## the reaction AlH2(N(CH3)3)* → AlH2* + N(CH3)3* on Pt(111)
harmonic transition-state theory on optB88-vdW//rev-vdW-DF2 results
remark: the same calculation in rev-vdW-DF2 missed its lab check on barriers; a pose with a barely broken bond is lower; the path may rise further; only an estimate, as no saddle converged; further bonds break past the saddle
base-10 logarithm of the forward reaction rate constant in s⁻¹ at 200 °C: 9.4
base-10 logarithm of the forward reaction rate constant in s⁻¹ at 300 °C: 9.9
base-10 logarithm of the forward reaction rate constant in s⁻¹ at 400 °C: 10.3

## vanadium nitride (space group #187), Au_i
optB86b-vdW on r2SCAN geometries results
remark: not checked against measurements; it pushes an atom of V off its site
solution energy of Au relative to bulk Au: 15.43 eV

## H_O (one H on an O site) in amorphous Ga-Sn-Zn oxide with Ga:Sn:Zn = 1:2:4, total charge -1, r(Sn–H) = 1.75 Å, r(H···O) = 2.69 Å to the nearest O
r2SCAN meta-GGA results
remark: a learned potential made the glass; this method's wavenumbers just missed their lab check
highest H vibrational frequency in the harmonic approximation: 1726 cm^-1
Bader charge on H: -0.42 e

## amorphous gallium zinc oxide with an atomic Ga:Zn ratio of 1:1, Zn atom (bonded to 5 O at 1.95 to 2.27 Å), melt-quench model no. 7, without defects
LAK on r2SCAN geometries results
remark: such values missed their lab check; a learned potential made the glass
C_Q(⁶⁷Zn): -19.3 MHz

## HfF4(100), reaction Hf* + 4 F* + NH3(g) → Hf vacancy + HfF3(NH2)(g) + HF(g) at a top Hf atom (originally bonded to 6 F), 1.52 nm² surface cell
r2SCAN+rVV10 results
remark: this method missed its lab check on which materials etch
net reaction energy per atom removed: 4.84 eV

## dimerized Si(100)-(2×1) with one terminal Si-H bond per dimer atom, etch step (*Si)2(*SiH)CH + H(g) → (*Si)(*SiH)CH2 + *Si• (H• breaking the C-Si back bond, from the C side; C in place of the reacting Si atom), 1.18 nm² surface cell
r2SCAN+rVV10 results
remark: its k-points omit Γ, so the gap may be too wide
pre-reaction highest occupied energy level of the slab with respect to vacuum: -5.20 eV
E_LUMO (slab, before reaction, vs. vacuum): -3.56 eV
slab HOMO energy vs. vacuum after reaction, with any gas-phase product removed: -4.66 eV
lowest unoccupied energy level of the slab relative to vacuum after the reaction step and removal of any gaseous product: -3.73 eV

## Pt2Al3 (space group P-3m1), free-standing 0.63 nm thick (01-12) film, 9 atomic layers, 300 K, current along [2-1-10]
RPBE on rescaled r2SCAN geometries results
remark: not checked against measurements
ballistic conductance per unit width: 4.55 G₀/nm
ballistic conductance per unit cross-sectional area: 0.549 ×10¹⁵ S/m²
ratio of ballistic conductance per cross-sectional area to that of the bulk: 1.16
ratio of electrical conductivity to that of the bulk for a common constant relaxation time: 0.808

## H3O⁺-mediated Ge–O bond hydrolysis in Ge(OH)3–OGe(OH)3 (GeO2 cluster model) in aqueous solution, explicit solvation by 4 further H2O, 1 mol dm⁻³ etchant, by an associative mechanism
PBE0-D3(BJ)/SMD//B3LYP-D4 results
remark: this method missed its lab check; probably too high, as the hydronium must stay beside the bond
ΔG of the reactant complex vs. separated reactants (25 °C): 9.4 kJ mol⁻¹
ΔG_TS1 relative to the sum of the isolated reactants (Ge–O bond making, T = 25 °C): 38.7 kJ mol⁻¹
Gibbs free energy of the first intermediate (adduct) relative to the separated reactants at 25 °C: 31.9 kJ mol⁻¹
Gibbs free energy change from the separated reactants to the second intermediate, an adduct, at 25 °C: 38.2 kJ mol⁻¹
G(INT3, adduct) − G(separated reactants) at 25 °C: 42.7 kJ mol⁻¹
G(TS4) − G(separated reactants) for Ge-O cleavage at 25 °C: 44.3 kJ mol⁻¹

## 6-layer stack of BN in Ab Bc Ca Ab Ca Ab stacking, stacking listed bottom to top, anions in uppercase
DFT-LDA results
remark: not checked against measurements
distance between neighboring atomic planes at the interface of layers 1 and 2 from the bottom: 3.228 Å
distance between neighboring atomic planes at the interface of layers 2 and 3 from the bottom: 3.233 Å
distance between neighboring atomic planes at the interface of layers 3 and 4 from the bottom: 3.232 Å
distance between neighboring atomic planes at the interface of layers 4 and 5 from the bottom: 3.228 Å
distance between neighboring atomic planes at the interface of layers 5 and 6 from the bottom: 3.224 Å

## tungsten mononitride (space group #221), Cl interstitial migration, ground state Cl on a N site with the N atom pushed out, 1 bar Cl2, dilute limit, no compound formation
RPBE + harmonic transition-state theory on rescaled r2SCAN geometries and vibrations results
remark: not checked against measurements; the lowest interstitial has a host atom off its site, which may take a high barrier to reach; in the undisturbed crystal it would dissolve less, bind to vacancies much more strongly and perhaps move faster; one saddle of the network is mostly a move of host atoms, with an assumed prefactor; a lower path may have been missed
base-10 logarithm of the permeability in atoms per meter per second at 100 °C: -101.1
base-10 logarithm of the permeability in atoms per meter per second at 400 °C: -48.5
base-10 logarithm of the permeability in atoms per meter per second at 800 °C: -24.1

## single bismuth adatom at a close-packed step of Rh(100)
transition-state theory on PBEsol results
remark: the same calculation in r2SCAN+rVV10 missed its lab check on barriers; the prefactor is assumed, and may be tenfold off
rate constant k(25 °C) per path for descent of the step by the exchange mechanism: 1.1e-15 s⁻¹
rate constant k(100 °C) per path for descent of the step by the exchange mechanism: 3.2e-10 s⁻¹
rate constant k(250 °C) per path for descent of the step by the exchange mechanism: 0.00056 s⁻¹
rate constant k(400 °C) per path for descent of the step by the exchange mechanism: 1.6 s⁻¹

## the product complex of the gas-phase protolysis WH2Cp2 + PH3 → WH2(PH2)Cp + CpH, singlet
ωB97X-D3(BJ) results
distance between the W and C atoms whose bond is broken in the reaction: 2.25 Å
Mayer bond order (MBO) of the W–C bond cleaved during the reaction: 2.49
distance between the H and P atoms whose bond is broken in the reaction: 3.74 Å
Mayer bond order (MBO) of the H–P bond cleaved during the reaction: 0.00
W-P internuclear distance for the bond formed in going from reactants to products: 2.52 Å
W–P Mayer BO (bond made in the reaction): 1.00

## Ti(NMe2)4 adsorbed on hydroxylated β-Ga2O3(010), with 5.8 terminal OH and 5.8 bridging OH per nm², coverage 0.73 per nm², reacted: TiC8H25N4 (with H from the surface, on O)
RPBE-D3//r2SCAN+rVV10 results
remark: not checked against measurements; other products may be lower
reactive adsorption energy relative to the gas-phase molecule (negative = exothermic): -1.50 eV

## ferroelectric orthorhombic zirconia, Si_i
HSE06 hybrid DFT results
remark: a lower state may be missing; this method missed its lab check
q_max (stable charge states): 4 e
lowest charge state that is stable: -4 e

## α-cristobalite SiO2(101) surface with 2.4 OSi(CH3)3 and 2.4 OH groups per nm², Mo atom (in a molecule with no bond to the surface; bonded to 4 N) of intact adsorbed Mo(NtBu)2(NMe2)2, coverage 0.61 × 10¹⁴ cm⁻²
HSE06 ΔSCF on r2SCAN+rVV10 geometries results
remark: its lab check passed, but had no case like this; one of several forms of this termination; its calibration, in a metal, may not carry over; less sure for a transition metal in a compound
Mo 3d5/2 BE (vs. E_vac of the adsorbate-free surface, one-point calibration to experiment): 235.13 eV

## amorphous gallium zinc oxide with an atomic Ga:Zn ratio of 1:2, Zn atom (bonded to 4 O; 2.66 Å from the defect) at interstitial H (charge -1; as a hydroxyl; nearest metals Ga at 2.5 Å, Zn at 2.6 Å, Zn at 2.7 Å, Zn at 2.8 Å and Ga at 2.8 Å)
HSE06 on r2SCAN geometries results
remark: such values missed their lab check; a learned potential made the glass; metals trap two of the electrons, and in HSE06 such forms are almost never as stable as charge +1
C_Q(⁶⁷Zn): 16.3 MHz

## short-circuited TiN(111)/Hf0.5Zr0.5O2(001)/TiN(111) capacitor with a polar Pca2_1 film and N-terminated electrodes, ordered-alloy film of 8 cation layers, rocksalt TiN strained to the film lattice, monodomain with sharp interfaces, P relative to cubic fluorite, 1/2 O added per outermost cation at the top interface, P directed away from the top electrode
r2SCAN+rVV10 results
remark: not checked against measurements; an electrode reconstructed
polarisation along the film normal at mid-thickness as a proportion of its bulk value: 119 %

## a (001) superlattice of anatase TiO2 and ZrO2, 5 and 1 cation planes in turn, stress-free, space group C2, the ideal anatase cell's axes a ≤ b, single domain at 0 K and fixed strain
r2SCAN+rVV10 with PBEsol's Born charges and ε∞ results
remark: this method missed its lab check; functionals disagree on whether it's polar; the cell is polar, so this may be a frozen ferroelectric's response
orientationally averaged static dielectric constant: 59.6
ε⊥(ω = 0) normal to the layers: 25.0
total (electronic + ionic) dielectric constant along a: 76.8
static dielectric tensor component εbb: 76.8
static εr along c: 25.0

## amorphous indium zinc oxide with an atomic In:Zn ratio of 1:1, O atom (neighbours Zn at 1.95 Å (which has 4 O), Zn at 1.99 Å (4 O), In at 2.11 Å (5 O), Zn at 2.21 Å (5 O); 3.24 Å from the defect) at an O vacancy holding one H (charge -1; as H on metal; the missing O was bonded to 1 In and 2 Zn; nearest metals Zn at 1.8 Å, In at 2.4 Å, Zn at 2.4 Å, In at 3.4 Å and Zn at 3.7 Å)
LAK on r2SCAN geometries results
remark: such values missed their lab check; a learned potential made the glass; it may ionize in a larger cell; metals trap two of the electrons, and in HSE06 such forms are almost never as stable as charge +1; the sign means little, as η is near 1
¹⁷O quadrupole coupling C_Q (eQV_zz/h): -3.07 MHz
quadrupolar asymmetry parameter ηQ: 0.95

## polar o-phase (Pca21) HfO2 (100) film with 6 layers of metal ions and vacuum on both sides, P ∥ c, 1 × (O → 2 Cl) per face, 25 Å² cell
HSE06 on r2SCAN+rVV10 geometries results
remark: not checked against measurements; the bare film is only metastable
ΔE_rxn per O exchanged for 2 Cl (clean-slab reference, HCl consumed, H2O formed, negative if favored): -0.660 eV
change in ionization potential relative to the bare film (from the bulk VBM, averaged over both surfaces): 0.60 eV

## MgO (space group Fm-3m), Zr on Mg's site, net spin 1 μB at charge +1 and 2 μB at charge 0
HSE06 hybrid DFT results
ΔQ (+1/0): 1.11 amu^½ Å
largest single-atom relaxation between charge states +1 and 0: 0.11 Å

## gallium antimonide (space group #216), compressed along the [100] axis, cell otherwise free to relax
r2SCAN meta-GGA results
E_strain at 0.8% compressive strain: 0.4 meV per atom
E_strain at 2% compressive strain: 2.3 meV per atom
E_strain at 4% compressive strain: 9.0 meV per atom
E_strain at 6% compressive strain: 19.9 meV per atom
E_strain at 8% compressive strain: 34.7 meV per atom
E_strain at 10% compressive strain: 52.9 meV per atom

## Ir(acac)3 adsorbed on Ir(111) precovered with 3.7 CO per nm², 1.61 nm² cell, acac: acetylacetonate
RPBE//rev-vdW-DF2 results
remark: the same calculation in rev-vdW-DF2 missed its lab check on clean surfaces
adsorbate binding energy (negative = attractive): 2.87 eV
weakening of adsorption relative to the clean surface (positive if weaker): 1.34 eV

## β-Si3N4(10-10), initially bare, with 2 N replaced by 3 O at 3.0 per nm², recoil ejection of Si from the surface, outward normal kick, Si site with 1 Si-N and 3 Si-O bonds to the surface, 1.04 Å down from the uppermost atom, 1.32 nm² surface cell at 0 K
r2SCAN molecular dynamics results
remark: not checked against measurements; it probably has to squeeze past another atom; from the kinematics of one elastic head-on hit from behind, so not a sputtering threshold
minimum He ion energy needed to transfer the threshold recoil energy: 48.5 eV
minimum Ne ion energy needed to transfer the threshold recoil energy: 21.8 eV
minimum Ar ion energy needed to transfer the threshold recoil energy: 21.9 eV
minimum Kr ion energy needed to transfer the threshold recoil energy: 28.2 eV
minimum Xe ion energy needed to transfer the threshold recoil energy: 36.5 eV
lowest primary electron energy able to impart the threshold recoil: 223 keV

## the reaction HfH(cyclo[CCHCHCHCH])* → Hf(cyclo[CCHCHCHCH])* + H* on Hf/N-terminated HfN(100)
r2SCAN+rVV10//rev-vdW-DF2 results
remark: the same calculation in rev-vdW-DF2 missed its lab check
activation energy from the adsorbed reactant: 1.39 eV

## reaction Ti(N(CH3)2)Cl* → TiCl* + N(CH3)2* on Si/Ti-terminated C54-TiSi2(131) (axes a < b < c)
rev-vdW-DF2 results
remark: the saddle has no imaginary mode on a rigid slab
stretched Ti-N bond length in the TS geometry (bond breaking): 3.32 Å
net adsorbate charge at the transition state from Bader analysis: 0.22 e
ZPE correction to the forward barrier: -0.02 eV

## amorphous SiOCN with 11% H (modelled as Si40O40N18C10H14), reaction Si-O + CH3OH → Si-OCH3 + H-O of one molecule with one Si-O bond, at one 1.6 Å bond picked as typical, with the attacked Si bonded to 3 O and 1 C, and the leaving O to 2 Si at an angle of 120° to the bond
transition-state theory on r2SCAN+rVV10 results
remark: not checked against measurements; the glass is a bond-switching model; rough, as the saddle's unstable mode wasn't resolved; the attacked bond doesn't fully break; a higher saddle may lie on the way; no tunnelling or back reaction
common logarithm of the preexponential factor A in s⁻¹ (T = 25 °C, zero-point contribution included): 11.2
intrinsic rate constant at 400 °C with the molecule in place at the bond (log10 of the value in s⁻¹): -11.4
log₁₀ k_eff (effective rate per bond in s⁻¹, equilibrium with 1 bar gas, 400 °C): -13.4
common logarithm of the preexponential factor A in s⁻¹ (T = 400 °C, zero-point contribution included): 10.8
intrinsic rate constant at 900 °C with the molecule in place at the bond (log10 of the value in s⁻¹): -2.1
log₁₀ k_eff (effective rate per bond in s⁻¹, equilibrium with 1 bar gas, 900 °C): -6.2

## wurtzite gallium nitride, nearest-neighbor Mn_Ga–Li_Ga pair, charge 0, spin 1, about Cs symmetry, nucleus: Ga with 4 N at 1.93 to 2.01 Å, 3.2 Å from the atom with the most spin, mean of 2 alike
r2SCAN on HSE06 geometries results
e²qQ/h for ⁶⁹Ga: 19.2 MHz
local spin population from Voronoi analysis: 0.009 electrons

## amorphous multicomponent oxide with In, Ga and Zn cations in a mole ratio of 5:1:3, O atom (bonded to 2 In and 1 Ga; 2.25 Å from the defect) at an O vacancy holding two H (charge +2; as one H on metal and a hydroxyl; the missing O was bonded to 2 In, 1 Ga and 1 Zn; nearest metals In at 2.2 Å, Zn at 2.2 Å, In at 2.3 Å, Ga at 2.3 Å and In at 3.4 Å)
HSE06 on r2SCAN geometries results
remark: such values missed their lab check; a learned potential made the glass
¹⁷O quadrupole coupling C_Q (eQV_zz/h): 5.06 MHz

## sapphire (alumina), nearest-neighbor Y_Al–C_O pair, charge -1, spin 1/2, about C1 symmetry, nucleus: Al with 5 O at 1.85 to 2.04 Å and 1 C at 1.91 Å, 1.91 Å from the atom with the most spin
HSE06 hybrid DFT results
remark: the isotropic part lacks core polarization
smallest-magnitude principal value of the ²⁷Al hyperfine tensor: -32.7 MHz
intermediate-magnitude principal value of the ²⁷Al hyperfine tensor: -40.2 MHz
aluminum-27 A-tensor principal value with the largest magnitude: -40.6 MHz

## amorphous multicomponent oxide with In, Ga and Zn cations in a mole ratio of 3:1:1, O atom (bonded to 3 In and 1 Ga; 2.68 Å from the defect) at an O vacancy (charge +2; the missing O was bonded to 2 In and 1 Ga; nearest metals Ga at 1.7 Å, In at 2.1 Å, In at 2.3 Å, In at 3.2 Å and Ga at 3.3 Å)
r2SCAN meta-GGA results
remark: not checked against measurements; a learned potential made the glass; without the cell's charged background, about 0.2 eV higher per unit of positive charge; with the core hole its sign may differ
initial-state contribution to the O 1s binding energy shift from the average over O atoms in the defect-free film: 0.59 eV
initial-state O 1s core-level binding energy shift relative to the same atom in the defect-free structure: 0.33 eV

## LiF(100), ligand transfer F* + BF2Cl → Cl* + BF3, which hands Cl to a top Li atom (originally bonded to 5 F), 1.18 nm² cell
r2SCAN+rVV10 results
remark: this method missed its lab check on barriers; a lower path may exist; the product has a lower form; the saddle may be that of another motion
overall activation energy with desorption included, taken as the largest climb from any state to a later one: 2.37 eV